DFT results

orthorhombic CoNiSi in Pnma | PET-OMat-S (machine-learned potential) | E_f: -0.49 eV per atom
low cristobalite (silicon dioxide) | DFT (PBEsol) | E_f: -2.85 eV per atom [expt.: formation enthalpy = -909.5 kJ/mol, or -3.142 eV/atom (α-cristobalite, 298 K)]
Sn14GeC in F-43m | DFT-LDA | E_f: 0.23 eV per atom
monoclinic AlBN2 in Cm | DFT (PBE) (remark: doubtful: it includes the strain energy of another functional's geometry) | E_f: -1.00 eV per atom
spinel magnesium scandium selenide in Fd-3m | DFT (PBE) (remark: doubtful: it includes the strain energy of another functional's geometry) | E_f: -1.57 eV per atom
orthorhombic W2MoSi6 in Fmmm | r2SCAN meta-GGA (remark: doubtful: it includes the strain energy of another functional's geometry) | E_f: -0.35 eV per atom
tetragonal ThGeTe in I4/mmm | r2SCAN meta-GGA | E_f: -1.14 eV per atom
Co3Al4 in C2/m | DFT (PBEsol) | E_f: -0.24 eV per atom